Simulation summary

With rev-vdW-DF2//r²SCAN+rVV10, we obtain for the reaction O-SiCl3* + H2 → O-SiHCl2* + HCl (co-reactant's ligand exchange; following O-H* + SiCl4 → O-SiCl3* + HCl; the grafted Si is bonded to one O of the surface) on α-cristobalite SiO2(101) at a hydroxyl coverage of 4.9 nm⁻² (one OH per silanol Si) (cell area 1.63 nm²) (remark: not checked against measurements) a reactant adsorption energy (negative if bound) of -0.07 eV, a reaction energy with reactants and products at infinite separation of 0.92 eV, a reaction energy from separated reactants to separated products at the most favorable site found of 0.82 eV, a net energy change for adsorption plus surface reaction, starting from separated reactants and excluding product desorption of 0.69 eV and an energy required to desorb the gaseous product of 0.23 eV. Calculations on the Ti(C6H6)2/SiH3Cl process 5 Ti(C6H6)2 (gas) + 6 SiH3Cl (gas) -> Ti5Si3 (solid) + 10 C6H6 (gas) + 3 SiH2Cl2 (gas) + 6 H2 (gas) with r²SCAN+rVV10//rev-vdW-DF2 (remark: this method missed its lab check, putting depositions too far uphill) yield an E_elec(products) − E_elec(reactants) of -6.32 eV, a reaction free energy at 200 °C with each gas at 1 bar of -10.97 eV, a reaction free energy at 300 °C with each gas at 1 bar of -11.91 eV and a reaction free energy at 400 °C with each gas at 1 bar of -12.86 eV. Calculations on B on Ge's site in α-quartz GeO2 in P3121 (net spin 1 μB at charge 0 and 0 μB at charge -1) with DFT-r2SCAN (remark: one vibration describes it poorly; such barriers missed their lab check, and real ones can be far lower) yield an Eb,n (classical, CC diagram, q = 0 before capture) of 0.36 eV. Calculations on gaseous Hf(allyl)(NMe2)3 (name: (allyl)tris(dimethylamido)hafnium) with B2GP-PLYP-D3(BJ)//ωB97X-D3(BJ) (remark: not checked against measurements) yield an IE_v of 7.24 eV, an AIE of 6.62 eV, an electron affinity (adiabatic) of -0.01 eV and a first VDE of the corresponding monoanion of 0.78 eV. Calculations on Fe_Ga in beta-Ga2O3 in No. 12 (octahedral Ga site, charge state +1, 2 unpaired electrons, no free-carrier scattering, direction-averaged) with PBEsol (partly with r²SCAN force constants) + T-matrix and Boltzmann transport (remark: the same calculation in r2SCAN missed its lab check on dopants that give free carriers; the defect's scattering is probably a little low; leaves out scattering by the defect's spin or reorientation; the change in the bonds probably reaches beyond the atoms calculated; sensitive to a small gap between the defect's levels) yield a lattice thermal conductivity (LTC) with 1 × 10^17 defects/cm^3 at T = 300 K of 17.0 W m-1 K-1, a lattice thermal conductivity κL (300 K, 1e18 defects/cm³) of 17.0 W m-1 K-1, a lattice thermal conductivity at 300 K for a defect concentration of 1 × 10¹⁹ cm⁻³ of 16.9 W m-1 K-1, a κ_latt(300 K) at a defect concentration of 1×10²⁰ cm⁻³ of 16.1 W m-1 K-1 and a κL at 300 K with 1 × 10²¹ defects/cm³ of 12.1 W m-1 K-1. With PBEsol (partly with r²SCAN force constants) + T-matrix, we obtain for Pd_Si in 4H-SiC in No. 186 (polytype: 4H, site: Si (hexagonal), charge: +2 e) (remark: not checked against measurements; the defect's scattering is probably a little low; a charged defect's resonance can depend on the cell's size; from a small supercell, whose images affect the defect strongly) a lowest-lying phonon scattering resonance frequency, phase-shift derived, sharp or broad of 4.0 THz. Calculations on the reaction SiH2OC(CH3)(CHC(CH3)(O))* → SiHOC(CH3)(CHC(CH3)(O))* + H* on Ir(100) with rev-vdW-DF2 (remark: not checked against measurements) yield a reaction energy with each species adsorbed separately of -1.15 eV. With PBEsol on HSE06 geometries, we obtain for Ta_Hf–Sr_Hf in polar orthorhombic HfO2 in No. 29 (charge 0, spin 1/2, about C1 symmetry, nucleus: Ta with 7 O at 1.85 to 2.27 Å, part of the defect, 3.71 Å from the atom with the most spin) (remark: this charge is never the stable one; the electron may be partly the host's own) a Voronoi atomic spin population ρ of 0.000 electrons. Calculations on P42/nmc tetragonal Hf0.5Zr0.5O2, Tm on 6.25% of cation sites, compensating O vacancies on 1.56% of O sites (σ = 0, single SQS configuration, Hf15Zr15Tm2O63) with r²SCAN+rVV10 yield a Z*(Tm), mean of 3.96 e, a Z*(Hf), mean of 5.28 e, a Z*(Zr), mean of 5.39 e and a Z*(O), mean of -2.67 e. Calculations on the gas-phase protolysis PtH2(MeCp)(CH3) + H2 → PtH3(MeCp) + CH4 with CCSD(T)//ωB97X-D3(BJ) (remark: the same calculation in ωB97M-V missed its lab check on transition metals' reaction enthalpies) yield a ΔrH(298 K) of -77.5 kJ/mol. Calculations on a surface Zn atom (bonded to 3 O, and to F of the adsorbate; 1.0 Å below the adsorbate-free surface's top heavy atom; Zn-O 1.92 to 1.97 Å, Zn-adsorbate F 1.97 Å) beside the adsorbed product of the step WF5* → WF4* + F* (earlier: WF6 dissociates at its bond to F) on bare wurtzite ZnO(10-10) (coverage 0.75 per nm²) with r²SCAN on r²SCAN+rVV10 geometries (remark: the product may have lower forms) yield a Q_Bader of Zn (ground state) of 1.34 e and a final-state partial charge on Zn from Bader analysis, including the charge of the core hole of 1.93 e. With r²SCAN+rVV10, we obtain for Cl-adsorbed GaN(10-10) (θ = 2.0 Cl/nm², initially adsorbate-free surface) (0.99 nm² supercell) a ⟨q_Bader⟩ before modification, surface Ga sites taking up 1 added Cl of 1.55 e, an average Bader charge on surface Ga atoms with 1 added Cl, after surface modification of 1.69 e, a mean Ga–N back-bond length before modification, for back bonds that stay intact, surface Ga bonded to 1 of the added Cl of 1.867 Å and a dbb(Ga–N), mean over intact back bonds, after modification, surface Ga bonded to 1 added Cl of 1.933 Å. With HSE06 on r²SCAN geometries, we obtain for an O atom (neighbours Zn at 1.94 Å (which has 3 O), Ga at 1.95 Å (4 O), Zn at 2.02 Å (4 O), Zn at 2.14 Å (5 O); 3.47 Å from the defect) at an O vacancy (charge +2; the missing O was bonded to 1 Ga and 3 Zn; nearest metals Zn at 2.3 Å, Zn at 2.4 Å, Zn at 2.7 Å, Ga at 3.0 Å and Ga at 3.5 Å) in amorphous gallium zinc oxide with an atomic Ga:Zn ratio of 1:2 (remark: such values missed their lab check; a learned potential made the glass) an electric quadrupole coupling constant C_Q of the O-17 nucleus of 3.40 MHz and a quadrupole asymmetry parameter η of 0.24. Calculations on an In atom (bonded to 5 O; 3.61 Å from the defect) at an O vacancy (charge 0; the missing O was bonded to 3 Ga; nearest metals Ga at 1.5 Å, Ga at 1.6 Å, Ga at 2.4 Å, In at 3.4 Å and Ga at 3.4 Å) in amorphous indium gallium oxide with an atomic In:Ga ratio of 1:1 with HSE06 on r²SCAN geometries (remark: such values missed their lab check, which had only other elements; a learned potential made the glass) yield a C_Q(¹¹⁵In) of -314 MHz. With RPBE ΔSCF on r²SCAN+rVV10 geometries, we obtain for a C atom (in C10H9Ni; bonded to 2 C, and to 3 Mo of the surface) of reacted NiCp2 (split into C10H9Ni (on Mo) and H (on Mo)) on adsorbate-free Mo (110) facet (coverage 0.89 × 10¹⁴ cm⁻²) (remark: its lab check passed, but had no case like this; other products may be lower) a C 1s core-level binding energy relative to EF (calibrated against one experimental peak) of 283.68 eV. Calculations on an In atom (bonded to 6 O at 2.05 to 2.35 Å; 3.6 Å from the defect's centre; 2.4 Å into the amorphous InGa3Zn2O8 from the interface) at an O vacancy with added 2 H (charge +4; 1.0 Å into the amorphous HfO2 from the interface) in a stack of amorphous HfO2 on amorphous InGa3Zn2O8 with HSE06 ΔSCF (remark: atoms' shifts narrowly missed their lab check; one small model of the interface; includes a wider rearrangement of the stack; the passivant doesn't stay bonded at the defect) yield a ΔEB(In 3d) relative to the same atom in the defect-free system of 0.53 eV. With r²SCAN molecular dynamics, we obtain for the recoil ejection of Ti from the surface of initially bare TiN(100), then modified (N replaced by 3 F: 1.4 per nm²) (kick along the outward normal to the Ti atom, which has 4 Ti-N and 1 Ti-F bonds to the surface and lies 2.04 Å below the highest atom, 0.71 nm² cell at 0 K, one trajectory after a recoil of 9.235 eV) an instantaneous Ek of Ti in the surface-normal direction at 87.82 fs of 1.62 eV, an instantaneous Ek of Ti in the surface-normal direction at 107.47 fs of 1.20 eV, an instantaneous Ek of Ti in the surface-normal direction at 132.73 fs of 0.86 eV and an instantaneous Ek of Ti in the surface-normal direction at 160.8 fs of 0.68 eV. Calculations on the reaction H2* + F* → HF* + H* on Ru(0001) precovered with 11.8 F per nm² (1.02 nm² cell) with RPBE//rev-vdW-DF2 yield a ΔE‡ from the separately adsorbed reactants of 1.07 eV. With PBEsol ΔSCF on HSE06+D3(BJ) geometries, we obtain for a Hf atom (bonded to 7 O at 2.05 to 2.54 Å and 1 F at 2.08 Å; bonded to the added F; 3.0 Å into the amorphous HfO2 from the interface) at an O dangling bond (backed by two Hf) with F in place of the O (charge 0; 1.4 Å into the amorphous HfO2 from the interface) in a stack of amorphous HfO2 on monolayer WSe2 (remark: atoms' shifts narrowly missed their lab check; one small model of the interface; the frozen core made Hf's shifts 21% too large in test molecules) a Hf 4f CLS vs. mean BE inside defect-free a-HfO2 of 0.83 eV, a Hf 4f ΔBE (initial-state part, ref. mean BE inside a-HfO2 without the defect) of 0.88 eV and a core-hole relaxation contribution to the Hf 4f chemical shift vs. the defect-free a-HfO2 interior average of -0.05 eV. With r²SCAN+rVV10, we obtain for the band of the bend of OH bonded to Si (one mode per cell) at the reacting site after the step O-H* + Hf(NEtMe)4 → O-Hf(NEtMe)3* + HNEtMe on Si(100)-(2×1), with one OH and one H on each dimer, and every OH on the same side of the row (1.2 nm² cell) (remark: not checked against measurements; the product may have lower forms) an infrared band strength per cell for out-of-plane polarisation of 14 km/mol. Calculations on cleavage on the (11-20) plane of Co in P63/mmc (cut between atomic planes 1.23 Å apart) with DFT-PBEsol (remark: not checked against measurements) yield a relaxed W_sep (1×1 cell, total for the two surfaces) of 5.91 J/m^2, a rigid W_sep (both faces together, unrelaxed) of 6.09 J/m^2, a theoretical cohesive strength for rigid-block separation of 37.7 GPa, a crack opening at the maximum of the traction–separation curve of 0.56 Å and a rigid W_sep per broken bond of 0.53 eV. Calculations on a Cl atom (bonded to Si, and to Ti of the surface; one of 2 alike) of intact adsorbed SiH2Cl2 on clean anatase TiO2(101) surface (coverage 0.86 × 10¹⁴ cm⁻²) with PBEsol ΔSCF on r²SCAN+rVV10 geometries (remark: its lab check passed, but had no case like this; at best metastable, as a reacted form is lower) yield a Cl 2p3/2 core ionization energy (relative to the vacuum level of the surface with no adsorbate, calibrated using one experimental peak) of 205.93 eV. With DFT-r2SCAN, we obtain for H_i–Sc_Hf in ordered Hf0.5Zr0.5O2 in No. 7 (total magnetization (μB): 0 for q = 0, 1 for q = -1) (remark: one charge is never the lowest (negative U); one charge would lose its carrier to a band; from an extrapolated curve; such values missed their lab check) a Franck–Condon relaxation energy in charge state -1 after a vertical transition from charge state 0 of 0.86 eV and a Huang–Rhys factor for lattice relaxation after the charge-state change 0 → -1, evaluated in charge state -1 of 19. With binary-encounter-Bethe (BEB) theory on G0W0 levels//ωB97X-D3(BJ), we obtain for gaseous SnCl2(AsH3) (name: (arsine)dichlorotin) (remark: not checked against measurements) a 70 eV total electron ionisation (EI) cross-section of 17.0 Å², a 100 eV total electron ionisation (EI) cross-section of 15.8 Å², a 200 eV total electron ionisation (EI) cross-section of 11.6 Å², a 500 eV total electron ionisation (EI) cross-section of 6.42 Å² and a 1000 eV total electron ionisation (EI) cross-section of 3.79 Å².